Crystal, Space group, Theory, Remark, Result
Cu2ScPS2, "I4/mmm, #139", DFT (PBE), -, density of electronic states g(E) within roughly 0.2 eV on either side of the Fermi level 0.738 states/eV per atom
tetragonal indium(II) telluride, "I4/mcm, #140", DFT-LDA, without LO-TO splitting, maximum zone-center phonon frequency (no LO-TO splitting) 187 cm-1
Zn2Mg2OF6, "Pmmn, #59", SevenNet-l3i5 (machine-learned potential), -, formation energy -2.74 eV per atom
SnGeO4, "Cmmm, #65", DFT (PBEsol), -, lowest zone-center optical phonon frequency (negative if imaginary) 114.0 cm-1